compound & case & functional & remark & ¹¹⁵In HFC tensor principal value closest to zero [MHz] & indium-115 hyperfine tensor eigenvalue with the second-largest absolute value [MHz] & largest-magnitude principal value of the ¹¹⁵In hyperfine tensor [MHz] \\
\hline
c-indium sesquioxide & Cd_In, charge 0, spin 1/2, on the In site with 6 O at a mean 2.19 Å, about C2 symmetry, nucleus: In with 6 O at 2.13 to 2.24 Å, 2.24 Å from the atom with the most spin, mean of 2 alike & HSE & the isotropic part lacks core polarization & -72.0 & -73.1 & -73.4 \\